First-principles data

Task: estimate the PBEsol result for Sc<sub>3</sub>Ti<sub>2</sub>N<sub>3</sub>O<sub>4</sub> (Immm).
Answer: cell volume per atom 11 Å^3/atom

Task: estimate the LDA+U result for TiSiO4 (F-43m) (-1.5% biaxial strain in the (001) plane).
Answer: cell volume per atom 20 Å^3/atom

Task: estimate the PET-OMat-S (machine-learned potential) result for AlGaMgO<sub>4</sub> (R3m) (at a pressure of 3 GPa).
Answer: cell volume per atom 10 Å^3/atom

Q: What does rev-vdW-DF2 give for W3MoS8 (P-6m2)?
A: The cell volume per atom is 18 Å^3/atom.